DFT results

| compound | space group | system | functional | remark | defect formation energy [eV] |
|---|---|---|---|---|---|
| rhombohedral MgBe<sub>4</sub>Au<sub>3</sub> | R3 | neutral Mg monovacancy, 32-site supercell, all Δμ = 0 relative to the elemental phases | r2SCAN meta-GGA | doubtful: it includes the strain energy of another functional's geometry | 1.4 |
| Sn2GeSi3N8 | Pm | neutral N vacancy (site 7 of 8), 28-atom cell, from the pure elements | MACE-MPA-0 (machine-learned potential) | - | 0.7 |
| Hg2SeTe | P3m1 | neutral Hg-on-Te antisite, 36-atom cell, from the pure elements | DFT (PBE) | doubtful: it includes the strain energy of another functional's geometry | 1.2 |
| monoclinic Ti<sub>3</sub>TaSi<sub>8</sub> | Cm | neutral interstitial C atom, 24-site supercell, all Δμ = 0 relative to the elemental phases | r2SCAN meta-GGA | - | 2.5 |
| wurtzite gallium phosphide | P6<sub>3</sub>mc | neutral interstitial H atom, 36-atom supercell, Ga-rich conditions | r2SCAN+D3(BJ)-ATM | doubtful: it includes the strain energy of another functional's geometry | 2.1 |
| rhombohedral InAlSb<sub>2</sub> | R3m | neutral In self-interstitial, 28-site supercell, all Δμ = 0 relative to the elemental phases | SevenNet-l3i5 (machine-learned potential) | - | 1.6 |
| Cu2O | Pn-3m | neutral O vacancy, 48-atom cell, O-rich | revPBE | - | 1.8 |
| Si7Ge | P-43m | neutral Si vacancy (next to 4 Si), 32-atom cell, Ge-rich | PET-OMat-S (machine-learned potential) | - | 3.5 |